First-principles data

Task: estimate the transition-state theory on rev-vdW-DF2//r2SCAN+rVV10 result for Mo(C6H6)2 adsorbed on a full inhibitor layer of acetylacetone (enol) (bound by Hacac → C5H7O2* + ½ H2; 3.3 per nm²) on clean (110) facet of Mo (1.54 nm² cell, gas at 10 Pa) (remark: not checked against measurements; a structure isn't fully relaxed; with estimated vibrations).
Answer: log10 of the equilibrium fractional coverage by the intact molecule, ignoring reactions (250 °C) -8.9

Q: What does transition-state theory on r2SCAN+rVV10 give for trichloro(propyl)silane adsorbed on clean (110) facet of W (1.13 nm² cell, gas at 10 Pa)?
A: The log10 of the equilibrium fractional coverage by the intact molecule, ignoring reactions (250 °C) is -4.5.